According to r2SCAN with independent particles and HSE06's gap, at long wavelengths, KSbO2 (C2/c) (gap: HSE06, wavelength: 589, thickness: 500) has a static refractive index in the independent-particle approximation of 1.95 and a zero-frequency birefringence at the independent-particle level of 0.191.